cubic RuTi (space group Pm-3m, cubic), V_Ru–F complex, F coordinated by 1 Ru and 4 Ti; PBEsol on rescaled r2SCAN geometries (remark: not checked against measurements); binding energy of interstitial F to the vacancy (positive if they attract, without zero-point energy): 3.57 eV; binding energy of interstitial F to the vacancy (positive if they attract, with zero-point energy from r2SCAN): 3.57 eV